First-principles data

formula; space group; method; result
Y6AsN2S2; C2/m; r²SCAN; "mean Bader basin volume (Y) 17.6 Å³; mean Bader basin volume (As) 30.9 Å³; mean Bader basin volume (N) 18.0 Å³; mean Bader basin volume (S) 26.1 Å³"
InP5; Pmc21; r2SCAN+rVV10; "mean Bader basin volume (In) 25.1 Å³; mean Bader basin volume (P) 20.5 Å³"
CdBe4Te5; I-4m2; r2SCAN+rVV10; "mean Bader basin volume (Cd) 23.0 Å³; mean Bader basin volume (Be) 3.1 Å³; mean Bader basin volume (Te) 42.1 Å³"
Sc2MgAu2; P4/mbm; r²SCAN; "mean Bader basin volume (Sc) 11.6 Å³; mean Bader basin volume (Mg) 10.0 Å³; mean Bader basin volume (Au) 34.3 Å³"
Ce2CrN3; Immm; r²SCAN; "mean Bader basin volume (Ce) 16.6 Å³; mean Bader basin volume (Cr) 11.6 Å³; mean Bader basin volume (N) 12.4 Å³"
Al5S8; F-43m; r²SCAN; "mean Bader basin volume (Al) 4.7 Å³; mean Bader basin volume (S) 27.3 Å³"
Ti4CN; P21/c; r²SCAN; "mean Bader basin volume (Ti) 12.3 Å³; mean Bader basin volume (C) 14.9 Å³; mean Bader basin volume (N) 12.1 Å³"
SrIr4In8; I4/mmm; r²SCAN; "mean Bader basin volume (Sr) 18.2 Å³; mean Bader basin volume (Ir) 22.6 Å³; mean Bader basin volume (In) 19.1 Å³"